DFT results

According to PBEsol, GaAl3N3As in P3m1 has an average volume per atom of 13.1 Å³ per atom.